With r2SCAN meta-GGA, we obtain for a (111)-oriented surface of Ba2HgGe (Fm-3m) a surface energy of 0.5 J/m2.
Calculations on a (011)-oriented surface of AgBi3O6 (P21/c) with r2SCAN meta-GGA yield a surface energy of 0.4 J/m2.
With r2SCAN meta-GGA, we obtain for a (112)-oriented surface of BiPtO (P4/nmm) a surface energy of 0.3 J/m2.
Calculations on a (110)-oriented surface of Ni12B3P (Pm) (NM calculation) with DFT (PBEsol) yield a surface energy of 2.4 J/m2.
With r²SCAN+rVV10, we obtain for a (31-2)-oriented surface of InPb3Bi (Cm) a surface energy of 0.5 J/m2.
With r2SCAN meta-GGA, we obtain for the (102) surface of GdYH2O2 (I-42d) a surface energy of 1.1 J/m2.
Calculations on a (01-15)-oriented surface of SbTe3 (R-3m) with r²SCAN+rVV10 yield a surface energy of 0.4 J/m2.
With r2SCAN meta-GGA, we obtain for a (10-12)-oriented surface of TmGeO (P63mc) (remark: may be polar) a surface energy of 1.2 J/m2.
Calculations on a (10-12)-oriented surface of Ni3W4S8Br6 (P312) with r²SCAN+rVV10 (remark: may be polar) yield a surface energy of 1.0 J/m2.
With r2SCAN meta-GGA, we obtain for a (100)-oriented surface of Ca2Tm6CP6 (Fm-3m) a surface energy of 0.7 J/m2.
With r2SCAN meta-GGA, we obtain for a (10-12)-oriented surface of Ti2V2AlC3 MAX phase a surface energy of 2.5 J/m2.
Calculations on a (013)-oriented surface of K2ZnSiS4 (Fddd) with r2SCAN meta-GGA (remark: perhaps lowered by a distortion) yield a surface energy of 0.2 J/m2.
With r²SCAN+U, we obtain for a (01-12)-oriented surface of MgFe2PtO6 (R3) a surface energy of 1.5 J/m2.
Calculations on a (210)-oriented surface of (ClF2)(PF6) (Pcca) with r²SCAN+rVV10 yield a surface energy of 0.2 J/m2.
Calculations on the (104) surface of ZnSb2 (P41212) with r²SCAN+rVV10 (remark: perhaps lowered by a distortion) yield a surface energy of 0.6 J/m2.
Calculations on the (11-20) surface of In3Al2BiSb4 (R3m) with r²SCAN+rVV10 yield a surface energy of 0.6 J/m2.
With r2SCAN meta-GGA, we obtain for the (10-10) surface of TaGe2 (P6222) a surface energy of 1.6 J/m2.
Calculations on a (11-24)-oriented surface of Na2Cd3SnO6 (P3112) with r2SCAN meta-GGA yield a surface energy of 0.8 J/m2.
With r2SCAN meta-GGA, we obtain for a (111)-oriented surface of FeCo2Ni (P4/mmm) a surface energy of 2.4 J/m2.
Calculations on the (100) surface of TiWO4 (Cmmm) with r²SCAN+rVV10 yield a surface energy of 1.9 J/m2.
With r2SCAN meta-GGA, we obtain for a (301)-oriented surface of Al3Te5 (Pnnm) a surface energy of 0.3 J/m2.
With r²SCAN+rVV10, we obtain for a (21-30)-oriented surface of NaGaSnP2 (P63mc) a surface energy of 0.9 J/m2.
Calculations on a (100)-oriented surface of Sc2TcBe (Fm-3m) with r2SCAN meta-GGA yield a surface energy of 1.4 J/m2.
Calculations on a (101)-oriented surface of orthorhombic germanium monosulfide with r²SCAN+D4 yield a surface energy of 0.2 J/m2.